RPBE//rev-vdW-DF2 predicts that the reaction Co(iPr-dad)2(g) + 4 SiH3Cl(g) → CoSi2(s) + 2 CH3CCH(g) + 2 SiCl2(g) + 3 C2H4(g) + 4 HCN(g) + 10 H2(g) (iPr-dad: 1,4-diisopropyl-1,4-diazabutadiene) (remark: this method missed its lab check, putting depositions too far uphill) has an electronic energy of reaction of 11.70 eV, a free energy change of the reaction at 200 °C, 1 bar of each gas of -1.29 eV, a free energy change of the reaction at 300 °C, 1 bar of each gas of -3.59 eV and a free energy change of the reaction at 400 °C, 1 bar of each gas of -5.91 eV.
r²SCAN+rVV10//rev-vdW-DF2 predicts that the reaction Rh(C2H4)2(acac)(g) + 7 NH3(g) → Rh(s) + 7 HCN(g) + 2 CO(g) + 29/2 H2(g) (acac: acetylacetonate) (remark: this method missed its lab check, putting depositions too far uphill) has an electronic energy of reaction of 20.10 eV, a free energy change of the reaction at 200 °C, 1 bar of each gas of 6.83 eV, a free energy change of the reaction at 300 °C, 1 bar of each gas of 4.77 eV and a free energy change of the reaction at 400 °C, 1 bar of each gas of 2.68 eV.
r²SCAN+rVV10//rev-vdW-DF2 gives the reaction Ru(EtCp)2(g) + Al(CH3)3(g) → RuAl(s) + 14/3 CH3CCH(g) + 11/12 C2H4(g) + 7/6 CH4(g) (remark: this method missed its lab check, putting depositions too far uphill) an electronic energy of reaction of 7.74 eV, a free energy change of the reaction at 200 °C, 1 bar of each gas of 3.58 eV, a free energy change of the reaction at 300 °C, 1 bar of each gas of 2.79 eV and a free energy change of the reaction at 400 °C, 1 bar of each gas of 2.02 eV.
RPBE//rev-vdW-DF2 gives the reaction Ti(CH3CH(CH3)O)4(g) + 9/2 [AlH(CH3)2]2(g) → Al3Ti(s) + 6 AlH2(CH3)(g) + 4 CH3C(CH3)O(g) + 4 CH3CHCH2(g) + 13/2 H2(g) (remark: this method missed its lab check, putting depositions too far uphill) an electronic energy of reaction of 15.62 eV, a free energy change of the reaction at 200 °C, 1 bar of each gas of 3.59 eV, a free energy change of the reaction at 300 °C, 1 bar of each gas of 1.50 eV and a free energy change of the reaction at 400 °C, 1 bar of each gas of -0.57 eV.
optB88-vdW//rev-vdW-DF2 predicts that the reaction Ti(C6H6)2(g) + 4 SiH3Cl(g) → TiSi2(s) + C6H6(g) + 2 SiCl2(g) + 3 C2H2(g) + 6 H2(g) (remark: this method missed its lab check, putting depositions too far uphill) has an electronic energy of reaction of 8.00 eV, a free energy change of the reaction at 200 °C, 1 bar of each gas of 2.91 eV, a free energy change of the reaction at 300 °C, 1 bar of each gas of 1.96 eV and a free energy change of the reaction at 400 °C, 1 bar of each gas of 1.00 eV.
rev-vdW-DF2 gives the reaction 7/2 [Al(N(CH3)2)3]2(g) + ZrF4(g) → ZrAl3(s) + 4 AlF(g) + 21 CH3NCH2(g) + 21/2 H2(g) (remark: this method missed its lab check, putting depositions too far uphill) an electronic energy of reaction of 41.69 eV, a free energy change of the reaction at 200 °C, 1 bar of each gas of 14.43 eV, a free energy change of the reaction at 300 °C, 1 bar of each gas of 9.61 eV and a free energy change of the reaction at 400 °C, 1 bar of each gas of 4.78 eV.
RPBE//rev-vdW-DF2 gives the gas–solid reaction 4 Ti(CH$_3$)Cl$_3$(g) + Al(CH$_3$)$_3$(g) → TiAl(s) + 3 TiCl$_4$(g) + 7 CH$_3$(g) (remark: this method missed its lab check, putting depositions too far uphill) an electronic energy of reaction of 10.98 eV, a free energy change of the reaction at 200 °C, 1 bar of each gas of 7.46 eV, a free energy change of the reaction at 300 °C, 1 bar of each gas of 6.84 eV and a free energy change of the reaction at 400 °C, 1 bar of each gas of 6.24 eV.
rev-vdW-DF2 gives the gas-to-solid reaction forming one NiSi$_2$(s) from Ni(CH$_2$CHCH$_2$)$_2$(g) and 4 SiH$_4$(g), with 2 SiH$_3$CH$_2$CHCH$_2$(g) and 5 H$_2$(g) as by-products (remark: this method missed its lab check, putting depositions too far uphill) an electronic energy of reaction of -2.67 eV, a free energy change of the reaction at 200 °C, 1 bar of each gas of -3.84 eV, a free energy change of the reaction at 300 °C, 1 bar of each gas of -4.06 eV and a free energy change of the reaction at 400 °C, 1 bar of each gas of -4.31 eV.
RPBE//rev-vdW-DF2 predicts that the reaction 2 MoOCl4(g) + Si2H6(g) → MoSi2(s) + MoO2Cl2(g) + 3 Cl2(g) + 3 H2(g) (remark: this method missed its lab check, putting depositions too far uphill) has an electronic energy of reaction of 4.53 eV, a free energy change of the reaction at 200 °C, 1 bar of each gas of 2.22 eV, a free energy change of the reaction at 300 °C, 1 bar of each gas of 1.78 eV and a free energy change of the reaction at 400 °C, 1 bar of each gas of 1.34 eV.
RPBE//rev-vdW-DF2 gives the reaction Cu(P(CH3)3)(acac)(g) + 3 Al(C2H5)3(g) → CuAl2(s) + Al(C2H5)2(acac)(g) + P(CH3)3(g) + 7/2 C2H4(g) + 7/2 C2H6(g) (acac: acetylacetonate) (remark: this method missed its lab check, putting depositions too far uphill) an electronic energy of reaction of -2.64 eV, a free energy change of the reaction at 200 °C, 1 bar of each gas of -5.57 eV, a free energy change of the reaction at 300 °C, 1 bar of each gas of -6.14 eV and a free energy change of the reaction at 400 °C, 1 bar of each gas of -6.69 eV.
RPBE//rev-vdW-DF2 predicts that the reaction NiCp(NO)(g) + HCHO(g) → Ni(s) + 5/2 C2H2(g) + CO(g) + H2(g) + NO(g) (remark: this method missed its lab check, putting depositions too far uphill) has an electronic energy of reaction of 6.19 eV, a free energy change of the reaction at 200 °C, 1 bar of each gas of 3.16 eV, a free energy change of the reaction at 300 °C, 1 bar of each gas of 2.62 eV and a free energy change of the reaction at 400 °C, 1 bar of each gas of 2.07 eV.
RPBE//rev-vdW-DF2 predicts that the reaction 1/2 [ScCl3]2(g) + 5/2 SiH3CH3(g) → ScSi(s) + 3/2 SiCl2(g) + 5/2 H2(g) + 5/2 CH4(g) (remark: this method missed its lab check, putting depositions too far uphill) has an electronic energy of reaction of 2.63 eV, a free energy change of the reaction at 200 °C, 1 bar of each gas of 0.72 eV, a free energy change of the reaction at 300 °C, 1 bar of each gas of 0.34 eV and a free energy change of the reaction at 400 °C, 1 bar of each gas of -0.04 eV.
r²SCAN+rVV10//rev-vdW-DF2 predicts that the reaction Cu(hfac)(cod)(g) + 11/4 O2(g) → Cu(s) + cod(g) + 5/4 CF4(g) + 15/4 CO2(g) + HF(g) (cod: 1,5-cyclooctadiene, hfac: hexafluoroacetylacetonate) (remark: this method missed its lab check, putting depositions too far uphill) has an electronic energy of reaction of -12.31 eV, a free energy change of the reaction at 200 °C, 1 bar of each gas of -14.61 eV, a free energy change of the reaction at 300 °C, 1 bar of each gas of -15.07 eV and a free energy change of the reaction at 400 °C, 1 bar of each gas of -15.53 eV.
rev-vdW-DF2 predicts that the reaction Ni(acac)2(g) + SiH4(g) → NiSi(s) + 2 Hacac(g) + H2(g) (Hacac: acetylacetone (enol), acac: acetylacetonate) (remark: this method missed its lab check, putting depositions too far uphill) has an electronic energy of reaction of -1.76 eV, a free energy change of the reaction at 200 °C, 1 bar of each gas of -2.44 eV, a free energy change of the reaction at 300 °C, 1 bar of each gas of -2.59 eV and a free energy change of the reaction at 400 °C, 1 bar of each gas of -2.74 eV.
RPBE//rev-vdW-DF2 predicts that the reaction Ni(iPr-amd)2(g) + Al(C2H5)3(g) → NiAl(s) + HiPr-amd(g) + CH3CHCH2(g) + CH3CCH(g) + CH3CN(g) + 3 C2H4(g) + 3 H2(g) + 1/2 N2(g) (HiPr-amd: N,N'-diisopropylacetamidine, iPr-amd: N,N'-diisopropylacetamidinate) (remark: this method missed its lab check, putting depositions too far uphill) has an electronic energy of reaction of 3.06 eV, a free energy change of the reaction at 200 °C, 1 bar of each gas of -4.04 eV, a free energy change of the reaction at 300 °C, 1 bar of each gas of -5.30 eV and a free energy change of the reaction at 400 °C, 1 bar of each gas of -6.55 eV.
rev-vdW-DF2 gives the reaction 2 MoF5(g) + 10/3 (CH3)2NNH2(g) → Mo2N(s) + 10/3 CH3NCH2(g) + 7/6 N2(g) + 10 HF(g) (remark: this method missed its lab check, putting depositions too far uphill) an electronic energy of reaction of 1.96 eV, a free energy change of the reaction at 200 °C, 1 bar of each gas of -4.72 eV, a free energy change of the reaction at 300 °C, 1 bar of each gas of -5.96 eV and a free energy change of the reaction at 400 °C, 1 bar of each gas of -7.22 eV.